Q: What does MACE-MPA-0 (machine-learned potential) give for Pb2SSe (space group P4/mmm) (+1.5% isotropic strain within the (001) plane)?
A: The volume is 29.5 Å³/atom.

Q: What does HSE06 give for Al6BGaN8 (space group P3m1)?
A: The calculated smallest direct gap is 4.915 eV and the hole mass (harmonic mean over directions) is 0.726 m_e.

Q: What does optPBE-vdW give for MoNbS8Zr2 (space group Imm2) (remark: doubtful: it includes the strain energy of another functional's geometry)?
A: The formation energy is -1.27 eV/atom.

Q: What does r2SCAN give for IrNi8 (space group I4/mmm)?
A: The transverse speed of sound in a polycrystal is 3.156 km/s and the elastic Debye temperature is 470.8 K.

Task: estimate the SevenNet-l3i5 (machine-learned potential) result for Mo12NbTa (space group R-3) (+0.75% isotropic strain within the (0001) plane).
Answer: energy relative to the unstrained cell 1.124 meV/atom and mean in-plane stress, positive in tension 1.446 GPa

Q: What does optB88-vdW give for Al3Co2W3 (space group P-62m)?
A: The density of states within about 0.2 eV of the Fermi level is 0.695 states/eV per atom.

Task: estimate the HSE06 result for Ca3HgO (space group Pm-3m).
Answer: volume 22.8 Å³/atom

Q: What does HSE06 give for Ba3CoO9V2 (space group P-3m1) (cell parameters taken from Ba3CoNb2O9)?
A: The calculated band gap is 1.94 eV.